DFT results

Compound  Space group  Method  Remark  Result
LaCrCl2F4  #139  DFT (PBEsol)  doubtful  electron effective mass 0.87 electron masses
Zr4NiCu  I422  HISS  -  density of states within about 0.2 eV of the Fermi level 0.784 states/eV per atom